Crystal	Symmetry	System	Functional	Result
B4Nb2Ta(001) surface	Immm, no. 71	terminated by Nb over B	DFT-r2SCAN	vertical relaxation of surface niobium (negative towards the centre of the slab) -0.06 Å
BaRbS4Ta(101) surface	Pnma, no. 62	terminated by 2 S over Rb	r2SCAN+rVV10	vertical relaxation of surface sulfur (negative towards the centre of the slab) -0.04 Å
COTi4(110) surface	I4_1md, no. 109	terminated by 2 Ti over CO	DFT-r2SCAN	vertical relaxation of surface titanium (negative towards the centre of the slab) -0.28 Å
Cs2B12H12	Fm-3	(331) surface, ending in H over half a plane of H, BH (out of B2H), H (out of BH), B (out of BH), B (out of B2H), B, CsH, half a plane of H, B, B, H and B	DFT-r2SCAN	vertical relaxation of surface hydrogen (negative towards the centre of the slab) -0.06 Å
hexagonal PuH3	P63/mmc	(0001) surface, ending in H over PuH	DFT-r2SCAN	vertical relaxation of surface hydrogen (negative towards the centre of the slab) -0.02 Å
CuInS4Ti(011) surface	Imma, no. 74	terminated by half a plane of In over Cu	DFT-r2SCAN	vertical relaxation of surface indium (negative towards the centre of the slab) 0.36 Å
In2Rh3S2(0001) surface	R-3m, no. 166	terminated by half a plane of In over S	DFT-r2SCAN	vertical relaxation of surface indium (negative towards the centre of the slab) -0.04 Å
2H-copper scandium oxide(10-10) surface	P6_3/mmc, no. 194	terminated by CuO2 over 2 Sc	DFT-r2SCAN	vertical relaxation of surface copper (negative towards the centre of the slab) -0.14 Å; vertical relaxation of surface oxygen (negative towards the centre of the slab) -0.09 Å